Simulation summary

crystal & functional & remark & energy barrier for migration along [001] of the pair formed by Al on a Cu site and a Cu vacancy [eV] & E_m of the Al interstitial/interstitialcy along [001] [eV] \\
\hline
Al diffusion along the Σ17 (410)[001] symmetric tilt grain boundary in fcc Cu & RPBE & the same calculation in r2SCAN missed its lab check & 0.56 & 0.28 \\